First-principles data

formula, symmetry, method, shear modulus [GPa], Young's modulus [GPa]
Lu₆Y₄Te₁₅ (lutetium yttrium telluride), #167, r2SCAN+D4, 21, 56